{"formula": "clean TiN(100) vs. amorphous Si3N4 (4.3 NH2/nm², 4.3 NH/nm²)", "case": "initial uptake of (2,4-dimethylpentadienyl)(ethylcyclopentadienyl)ruthenium after the inhibitor acetic acid (100 Pa; a layer with a one-molecule gap in each cell wherever it stays), precursor supplied at 10 Pa", "xc": "transition-state theory on optB88-vdW//r2SCAN+rVV10 (no better than guessing on published processes)", "remark": "r2SCAN+rVV10 missed its lab check on sticking probabilities; first steps on ideal surfaces, not a film's selectivity; one patch of a glass that a learned potential made; the limits are for a further step that takes 1 s or no time; the slab has a lower form; this approach missed its lab check on selectivity; uptake on Si3N4 is rough; uptake on TiN(100) is rough", "lower limit of log10 of the uptake rate on TiN(100) over that on Si3N4 at 150 °C": -0.6, "upper limit of the common logarithm of the ratio of the uptake rate on the (100) surface of TiN to that on Si3N4 at 150 °C": 26.3}